Computed values

When a surface Ir atom (bonded to H and 9 Ir; 0.1 Å above the adsorbate-free surface's top heavy atom) beside the adsorbed product of the step Et* → CH2=CH2* + H* (earlier: Et is adsorbed alone) on bare Ir(111) surface (coverage 0.98 per nm²) is calculated with RPBE ΔSCF on r2SCAN+rVV10 geometries (remark: the product may have lower forms), the Ir 4f7/2 core-level binding energy relative to E$_F$ (calibrated against one experimental peak) is 60.56 eV and the Ir 4f7/2 chemical shift referenced to the substrate's own Ir 4f7/2 line is -0.25 eV.